Compound & Symmetry & System & Method & Result \\
\hline
NaInS$_{2}$ & R-3m & - & r²SCAN with independent particles and HSE06's gap, at long wavelengths & zero-frequency birefringence at the independent-particle level 0.093; static refractive index in the independent-particle approximation 2.34 \\
Ni4SmAs2(210) & P4_2/mnm, tetragonal & spin polarization neglected & r²SCAN & E$_{vac}$ − E$_{F}$ 3.54 eV \\
HfVGe & I4/mmm & - & r²SCAN & maximum local magnetic moment 1.13 μB; magnetization 0.00 T; Fermi-level spin polarization magnitude 0.00 %; energy gain of the FM state over the most stable alternative spin configuration -32 meV per magnetic atom \\
CaLaMnNbO6 & Pc & - & r²SCAN & frequency of the highest optical mode at q = 0 neglecting LO–TO splitting 713 cm-1; ratio of strongest-line to total infrared intensity (I$_{max}$/I$_{tot}$) 10 %; integrated molar absorption coefficient of the strongest IR line 1141 km/mol per formula unit; total integrated infrared absorption intensity per unit volume 92.31 km/mol per Å³ \\
La$_{2}$Bi$_{4}$O$_{9}$ & C2 & - & r²SCAN & ε$_{inf}$ 5.50; lowest zone-centre optical mode frequency 58 cm-1; highest zone-centre phonon wavenumber with the longitudinal-optical (LO) correction 601 cm-1; mean infrared-active phonon frequency 92 cm-1 \\
Y$_{2}$Zr$_{2}$N$_{3}$ & C2/m & - & r²SCAN & r2SCAN resistivity of a square wire of width 8 nm at 300 K, including any spin-orbit correction 68.4 μΩ cm; Drude relaxation time at 300 K (r2SCAN, with any spin-orbit correction) 12.5 fs; phonon-limited resistivity at 77 K from the Ziman formula (r2SCAN, including any spin-orbit correction) 4.55 μΩ cm; Drude plasma energy at the r2SCAN level, with any correction for the spin-orbit interaction 2.72 eV; relative increase in electron-phonon resistivity with temperature at 300 K in r²SCAN (spin-orbit correction included, if any) 0.427 % per K; ratio of worst-direction to best-direction resistivity in r2SCAN, after any SOC correction 1.54 \\
Nb8V & I4/mmm & - & r²SCAN & magnetization M 0.00 Bohr magnetons per atom \\
MnCoAs(100) surface & Pnma & - & r²SCAN & E$_{vac}$ − E$_{F}$ 3.71 eV \\